Computed values

Formula; Symmetry; Case; Method; Remark; Result; observed
AlB2N3; Fmm2, No. 42; -; HSE06@PBE; -; calculated E_gap 4.13 eV; -
MoSSe; -; isolated sheet, ΔL/L_0 = +1.6% along the in-plane direction orthogonal to a shortest lattice vector, other dimensions clamped; DFT-LDA; doubtful; effective mass of electrons 0.49 m₀; -
Sr2ZrNbO6; P4/mmm; -; SevenNet-0 (machine-learned potential); -; "Hill-averaged shear modulus G_H 71.48 GPa; aggregate Young's modulus Y (VRH) 186.2 GPa; second-order elastic constant C11 301.9 GPa; second-order elastic constant C12 80.85 GPa; second-order elastic constant C13 85.93 GPa; second-order elastic constant C33 303.9 GPa"; -
CuCl2; P4/mmm, No. 123; -; DFT-LDA; -; enthalpy of formation -0.38 eV atom⁻¹; CuCl2 (C2/m): formation enthalpy -220.1 kJ/mol (298 K)
α-Si3N4; -; -3% axial strain along [1-100] at fixed cross-section; r²SCAN; -; "E(ε) − E(0) 13.17 meV atom⁻¹; uniaxial stress σ (positive in tension) -13.47 GPa"; -
HfZrTi2O8; P-4m2, No. 115; under biaxial strain of -2.4% in the (110) plane, other dimensions fixed; PET-OMAD-S (machine-learned potential); -; "E(ε) − E(0) 18.63 meV atom⁻¹; average of the two in-plane principal stresses (tension taken as positive) -10.21 GPa"; -
InGa5Al2Se8; P3m1, No. 156; (0001)-plane biaxial strain: -3%; PBE+D3(BJ); -; calculated lowest direct bandgap 1.552 eV; -
GaSn2; Fm-3m, No. 225; -; DFT-LDA; -; "second-order elastic constant C11 61.13 GPa; second-order elastic constant C12 50.50 GPa; second-order elastic constant C44 -6.58 GPa"; -